DFT results

compound  space group  system  functional  remark  result  experimental value
tetragonal Mg₂LaZn₄ intermetallic  I4/mmm, tetragonal  -  PET-OMAD-S (machine-learned potential)  -  formation energy per atom -0.22 eV per atom  -
rhombohedral chromium aluminum fluoride (CrAlF₆)  R3̄, rhombohedral  -  HSE12s  without LO-TO splitting  top zone-centre optical mode 711 cm^-1  -
Ga3P2As  Imm2  -  LDA  -  cell volume per atom 20.8 Å^3/atom  -
tetragonal molybdenum palladium nickel germanide (MoPdNi₂Ge₂)  P4mm, tetragonal  uniaxial strain ε = -1.5% along [001]  SevenNet-l3i5 (machine-learned potential)  without LO-TO splitting  top zone-centre optical mode 283 cm^-1  -
hexagonal Mg₄IrAgSn₂ intermetallic  P6̄m2, hexagonal  -  PBEsol  -  cell volume per atom 19.9 Å^3/atom  -
trigonal BeMg₃SeTe₃  P3m1, trigonal  -  DSH  -  computed smallest valence-to-conduction band gap at the same k-point 3.267 eV  -
hexagonal MgTi₅ intermetallic  P6̄m2, hexagonal  at p = 10 GPa  HSE06  -  lowest q = 0 optical phonon frequency ν_opt (minus sign if imaginary) 55.63 cm^-1  -
tetragonal GaAl₂As₂Sb  I4̄m2, tetragonal  -  HSE06  -  computed band gap 1.70 eV  -
tetragonal Mg₄InSn intermetallic  P4/mmm, tetragonal  -  PBEsol  -  near-Fermi-level density of states (DOS, window half-width ≈ 0.2 eV) 0.312 states/eV per atom; isotropic shear modulus μ (Hill approximation) 21.81 GPa; polycrystalline Young's modulus (Hill) 55.60 GPa; elastic constant C11 66.73 GPa; elastic constant C12 24.06 GPa; elastic constant C13 31.40 GPa  -
trigonal Pd₂In₃ intermetallic  P3̄m1, trigonal  (0001)-plane biaxial strain: -0.8%  TM  -  near-Fermi-level density of states (DOS, window half-width ≈ 0.2 eV) 0.285 states/eV per atom  -
Ga2In3N5  R3m  -  r²SCAN  -  crystallographic density D_x 6.622 g cm⁻³; ⟨d_NN⟩ 2.025 Å; unit-cell parameter a 3.391 Å; cell parameter along the c axis 41.85 Å; mean In-site bond distance (CN = 4) 2.131 Å  -
hexagonal strontium monoxide (SrO)  P6₃/mmc, hexagonal  from an initial WZ structure  HSE06  -  computed band gap 3.93 eV  SrO (Fm-3m): band gap = 6.0 eV